Simulation summary

Formula; Space group; System; Functional; Mean nearest-neighbour distance [Å]; Distance between the top and bottom atomic planes of the slab [Å]; Minimum nearest-neighbour distance [Å]
Ti2CN; P4/mmm, No. 123; (110) face, 10.6 Å film; PBEsol; 2.058; 8.616; 1.980
wurtzite GaN; P63mc; (10-10) surface, 5.5 Å film; PBEsol; 1.843; 3.633; 1.818
Sn4As3; R-3m, No. 166; (10-11) face, 7.0 Å film; PBEsol; 2.744; 5.943; 2.682
RuCoSi2Sb2; R3m, No. 160; (11-20) face, 8.3 Å film; PBEsol; 2.369; 8.022; 2.229